Calculations on HfNi2Si2 in I4/mmm with LAK yield a DOS within ~0.4 eV of E$_{F}$ of 0.541 states/eV per atom.
Calculations on a (010) slab of TaRh$_{2}$ in Cmmm, No. 65 (17.9 Å thick film) with hybrid DFT (HSE06) yield a calculated bandgap energy of 0.0 eV.